## Cu<sub>2</sub>O(100) model of the Cu native oxide, with 5.6 bridging OH sites per nm², reaction O-H* + HfCl4 → O-HfCl3* + HCl at a full inhibitor layer of butanethiol (bound by BuSH + OH* → C4H9S* + H2O; 5.6 per nm²), less one molecule per cell,, surface cell area 1.43 nm²
r2SCAN+rVV10 results
remark: not checked against measurements
transition-state energy relative to the separated reactants: 0.43 eV
transition-state energy relative to the adsorbed state: 0.85 eV
ΔE<sub>TS</sub>, inhibited minus uninhibited surface, each at its best site: 1.36 eV
E(adsorbed products) − E(separated reactants): 0.31 eV
overall reaction energy, separated reactants to separated products: 0.36 eV

## a-SiO<sub>2</sub> with an OH site density of 4.1 sites/nm², reaction O-H* + MoO2Cl2 → O-MoO2Cl* + HCl at a full inhibitor layer of (dimethylamino)trimethylsilane (bound by SiMe3(NMe2) + H* → SiC3H9* + C2H7N; 2.8 per nm²), surface cell area 1.45 nm²
HSE06-D3(BJ)//r2SCAN+rVV10 results
remark: not checked against measurements; one patch of a glass that a learned potential made; the slab has a lower form
transition-state energy relative to the separated reactants: 0.70 eV
transition-state energy relative to the adsorbed state: 1.29 eV
E(adsorbed products) − E(separated reactants): -0.02 eV
overall reaction energy, separated reactants to separated products: 0.20 eV

## amorphous HfO2 with 6.7 OH per nm², reaction [C6H5N]H* + Hf(NMe2)4 → [C6H5N]Hf(NMe2)3* + HNMe2 (Hf(NMe2)4 = tetrakis(dimethylamido)hafnium) at a full inhibitor layer of aniline (bound by aniline + OH* → C6H6N* + H2O; 4.2 per nm²), less one molecule per cell,, 1.19 nm² cell
optB88-vdW//r2SCAN+rVV10 results
remark: not checked against measurements; one patch of a glass that a learned potential made
transition-state energy relative to the separated reactants: 0.16 eV
transition-state energy relative to the adsorbed state: 1.32 eV
E(adsorbed products) − E(separated reactants): -0.26 eV
overall reaction energy, separated reactants to separated products: -0.29 eV

## amorphous Si<sub>3</sub>N<sub>4</sub> with 4.3 NH<sub>2</sub> and 4.3 NH per 100 Å² of surface, reaction N-H* + Ru(tmm)(CO)3 → N-Ru(CO)3(tmm·H)* (Ru(tmm)(CO)3 = tricarbonyl(trimethylenemethane)ruthenium) at a full inhibitor layer of benzotriazole (bound by benzotriazole + NH2* → C6H4N3* + NH3; 3.4 per nm²), less one molecule per cell,, surface cell area 1.16 nm²
HSE06-D3(BJ)//r2SCAN+rVV10 results
remark: not checked against measurements; from a constrained structure, not a true saddle; its edge-sharing tetrahedra may be unusually reactive; one patch of a glass that a learned potential made; the slab has a lower form; the true top may be higher
transition-state energy relative to the separated reactants: 0.75 eV
transition-state energy relative to the adsorbed state: 1.50 eV
ΔE<sub>TS</sub>, inhibited minus uninhibited surface, each at its best site: 0.40 eV

## amorphous Al2O3 with 7.2 OH per nm², reaction O-H* + MoO2Cl2 → O-MoO2Cl* + HCl at a full inhibitor layer of acetylacetone (enol) (bound by Hacac + OH* → C5H7O2* + H2O; 3.6 per nm²), 1.11 nm² cell
optB88-vdW//r2SCAN+rVV10 results
remark: not checked against measurements; one patch of a glass that a learned potential made; the slab has a lower form
transition-state energy relative to the separated reactants: 0.69 eV
transition-state energy relative to the adsorbed state: 1.22 eV
E(adsorbed products) − E(separated reactants): 0.46 eV
overall reaction energy, separated reactants to separated products: 0.83 eV

## carbon-doped oxide (SiCOH) with two CH3 for every three Si (amorphous Si<sub>27</sub>C<sub>18</sub>O<sub>45</sub>H<sub>54</sub> model), reaction Si-CH3 + HF → Si-F + CH4 of one molecule with one Si-CH3 bond, for one representative 1.83 Å Si–C bond, attacked Si coordinated by 3 O and 1 C, leaving C by 3 H and 1 Si, at 110°, 110° and 113° to the breaking bond
r2SCAN on r2SCAN+rVV10 geometries results
remark: barely checked against measurements; the glass is a bond-switching model; probably about 0.2 eV too low, to judge by coupled cluster on molecules
energy of the transition state with respect to the separated reactants (free molecule and glass): 1.48 eV
reaction barrier measured from the molecule's most stable state beside the bond: 1.87 eV

## clean W(110) surface, reaction Mo(cht)(CO)3 → Mo(cht)(CO)3* (between the inhibitors; Mo(cht)(CO)3 = tricarbonyl(cycloheptatriene)molybdenum) at a full inhibitor layer of 3-hexyne (bound by hexyne → C6H9* + ½ H2; 3.4 per nm²), less one molecule per cell,, surface cell area 1.48 nm²
optB88-vdW//r2SCAN+rVV10 results
remark: not checked against measurements; the top may be a constrained point on the way into the layer
transition-state energy relative to the separated reactants: -0.20 eV
transition-state energy relative to the adsorbed state: 0.66 eV

## a-Ta<sub>2</sub>O<sub>5</sub> with an OH site density of 4.7 sites/nm², reaction [C5H7O2]* + Hf(NMe2)4 → NMe2* + [C5H7O2]Hf(NMe2)3* (Hf(NMe2)4 = tetrakis(dimethylamido)hafnium) at a full inhibitor layer of acetylacetone (enol) (bound by Hacac + OH* → C5H7O2* + H2O; 3.1 per nm²), less one molecule per cell,, surface cell area 1.27 nm²
optB88-vdW//r2SCAN+rVV10 results
remark: not checked against measurements; from a constrained structure, not a true saddle; one patch of a glass that a learned potential made; the slab has a lower form
transition-state energy relative to the separated reactants: -1.15 eV

## phosphosilicate glass with one P to eight Si (modelled as Si32P4O74), reaction Si-O + H2 → Si-H + H-O of one molecule with one Si-O bond, mean over 3 typical bonds
r2SCAN on r2SCAN+rVV10 geometries results
remark: barely checked against measurements; the glass is a bond-switching model; probably about 0.2 eV too low, to judge by coupled cluster on molecules
energy of the transition state with respect to the separated reactants (free molecule and glass): 2.80 eV
reaction barrier measured from the molecule's most stable state beside the bond: 2.71 eV

## amorphous InGaZnO4 with 6.9 OH per nm², reaction [C6H6N]* + MoO2Cl2 → Cl* + [C6H6N]MoO2Cl at a full inhibitor layer of aniline (bound by aniline + OH* → C6H6N* + H2O; 4.3 per nm²), 1.16 nm² cell
optB88-vdW//r2SCAN+rVV10 results
remark: not checked against measurements; from a constrained structure, not a true saddle; one patch of a glass that a learned potential made; the slab has a lower form
transition-state energy relative to the separated reactants: 0.01 eV
transition-state energy relative to the adsorbed state: 0.75 eV

## clean Pt(111) surface, reaction Hf(MeCp)2Me2 → Hf(MeCp)Me2* + MeCp* (Hf(MeCp)2Me2 = dimethylbis(methylcyclopentadienyl)hafnium), surface cell area 1.07 nm²
RPBE//r2SCAN+rVV10 results
remark: r2SCAN+rVV10 missed its lab check on barriers; a higher saddle may lie on the way; crowded by its periodic images; its electronic state is in doubt; the saddle may be that of another motion
transition-state energy relative to the separated reactants: 1.37 eV

## clean Mo(110) surface, reaction Ta(NMe2)5 → TaC8H23N4* + C2H6N* + H* (in which further bonds part too; Ta(NMe2)5 = pentakis(dimethylamido)tantalum), surface cell area 1.12 nm²
RPBE//r2SCAN+rVV10 results
remark: r2SCAN+rVV10 missed its lab check on barriers; a lower path may exist; other bonds change too
transition-state energy relative to the separated reactants: 2.08 eV

## amorphous SiCN:H dielectric whose H atomic fraction is 39% (represented by Si<sub>36</sub>N<sub>22</sub>C<sub>28</sub>H<sub>54</sub>), reaction Si-CH3 + NH3 → Si-NH2 + CH4 of one molecule with one Si-CH3 bond, scissile bond of 1.87 Å chosen to give a low-energy transition structure, attacked Si center bearing 2 N and 2 C, departing C bearing 3 H and 1 Si, angled 109°, 110° and 114° from that bond
rev-vdW-DF2 on r2SCAN+rVV10 geometries results
remark: barely checked against measurements; the glass is a bond-switching model; probably about 0.2 eV too low, to judge by coupled cluster on molecules
energy of the transition state with respect to the separated reactants (free molecule and glass): 1.47 eV
reaction barrier measured from the molecule's most stable state beside the bond: 1.70 eV

## clean Ru(0001) surface, reaction [C6H6N]* + Ru(C6H6)(chd) → [C6H6N]Ru(C6H6)* + chd (Ru(C6H6)(chd) = (benzene)(1,3-cyclohexadiene)ruthenium) at a full inhibitor layer of aniline (bound by aniline → C6H6N* + ½ H2; 1.9 per nm²), surface cell area 1.57 nm²
rev-vdW-DF2//r2SCAN+rVV10 results
remark: not checked against measurements; from a constrained structure, not a true saddle; the true top may be higher
transition-state energy relative to the separated reactants: 0.71 eV
transition-state energy relative to the adsorbed state: 1.58 eV

## a-WO<sub>3</sub> with 4.1 OH/nm² (W native oxide model), reaction O-H* + HfCl4 → O-HfCl3* + HCl at a full inhibitor layer of acetic acid (bound by AcOH + OH* → C2H3O2* + H2O; 3.4 per nm²), less one molecule per cell,, surface cell area 1.46 nm²
HSE06-D3(BJ)//r2SCAN+rVV10 results
remark: not checked against measurements; one patch of a glass that a learned potential made
transition-state energy relative to the separated reactants: -0.47 eV
ΔE<sub>TS</sub>, inhibited minus uninhibited surface, each at its best site: 0.39 eV
E(adsorbed products) − E(separated reactants): -0.53 eV

## pristine TiN(100), reaction Mo(NtBu)2(NMe2)2 → Mo(NtBu)2(NMe2)* + NMe2* (Mo(NtBu)2(NMe2)2 = bis(tert-butylimido)bis(dimethylamido)molybdenum) at a full inhibitor layer of butylphosphonic acid (bound by BuPO3H2 → PC4H10O3* + ½ H2; 5.6 per nm²), less one molecule per cell,, surface cell area 1.78 nm²
rev-vdW-DF2//r2SCAN+rVV10 results
remark: not checked against measurements; from a constrained structure, not a true saddle
transition-state energy relative to the separated reactants: 6.87 eV
transition-state energy relative to the adsorbed state: 7.52 eV
ΔE<sub>TS</sub>, inhibited minus uninhibited surface, each at its best site: 9.05 eV

## amorphous Si2N2O, reaction Si-N + HBr → Si-Br + H-N of one molecule with one Si-N bond, at one 1.87 Å bond picked for a low product, with the attacked Si bonded to 1 O and 3 N, and the leaving N to 3 Si at angles of 89° and 153° to the bond
rev-vdW-DF2 on r2SCAN+rVV10 geometries results
remark: barely checked against measurements; a learned potential made the glass; probably about 0.2 eV too low, to judge by coupled cluster on molecules
energy of the transition state with respect to the separated reactants (free molecule and glass): 1.65 eV
reaction barrier measured from the molecule's most stable state beside the bond: 1.17 eV

## amorphous MoO<sub>3</sub> surface bearing 4.1 OH groups per square nanometer, a model of the native oxide on Mo metal, reaction [C6H6N]* + MoCl5 → Cl* + [C6H6N]MoCl4 at a full inhibitor layer of aniline (bound by aniline + OH* → C6H6N* + H2O; 2.7 per nm²), surface cell area 1.46 nm²
rev-vdW-DF2//r2SCAN+rVV10 results
remark: not checked against measurements; from a constrained structure, not a true saddle; one patch of a glass that a learned potential made
transition-state energy relative to the separated reactants: 0.35 eV
transition-state energy relative to the adsorbed state: 1.38 eV

## a-TiO<sub>2</sub> with an OH site density of 4.1 sites/nm², reaction Ru(tmm)(CO)3 → Ru(tmm)(CO)2* + CO (Ru(tmm)(CO)3 = tricarbonyl(trimethylenemethane)ruthenium) at a full inhibitor layer of trimethoxy(propyl)silane (bound by Si(nPr)(OMe)3 + H* → SiC5H13O2* + CH4O; 2.0 per nm²), less one molecule per cell,, surface cell area 1.46 nm²
HSE06-D3(BJ)//r2SCAN+rVV10 results
remark: not checked against measurements; an unconfirmed saddle; one patch of a glass that a learned potential made
transition-state energy relative to the separated reactants: 1.18 eV
transition-state energy relative to the adsorbed state: 2.10 eV
ΔE<sub>TS</sub>, inhibited minus uninhibited surface, each at its best site: 0.38 eV